[r²SCAN] Fe4Ge4Hf2Zr [Immm]: electronic DOS in a window of about ±0.4 eV centered on the Fermi energy = 0.531 states/eV per atom, spin polarization near E_F = -36.40 %, largest atomic spin magnetic moment = 2.487 μB
[SCAN+rVV10] B3Cr5 [I4/mcm]: electronic DOS in a window of about ±0.4 eV centered on the Fermi energy = 0.734 states/eV per atom
[rev-vdW-DF2] C5GeSi10 [P3m1], at 16 gigapascals: electronic DOS in a window of about ±0.4 eV centered on the Fermi energy = 0.256 states/eV per atom
[M06-SX] Al7Mo6 [R-3m], +2% uniaxial strain parallel to [0001]: electronic DOS in a window of about ±0.4 eV centered on the Fermi energy = 0.369 states/eV per atom
[optB88-vdW] As4HfNbTi4Zr2 [Amm2]: electronic DOS in a window of about ±0.4 eV centered on the Fermi energy = 0.649 states/eV per atom
[DFT-LDA] Ag4Bi3Cd4Sb [I4mm]: electronic DOS in a window of about ±0.4 eV centered on the Fermi energy = 0.320 states/eV per atom
[r²SCAN] Co5Ge4Ni2 [P3m1]: electronic DOS in a window of about ±0.4 eV centered on the Fermi energy = 0.617 states/eV per atom, spin polarization near E_F = -33.72 %, largest atomic spin magnetic moment = 1.939 μB
[DFT-LDA] F2Ir2SeTe [P3m1], ordered P3m1 structure with 25% unlike-atom pairs: electronic DOS in a window of about ±0.4 eV centered on the Fermi energy = 0.722 states/eV per atom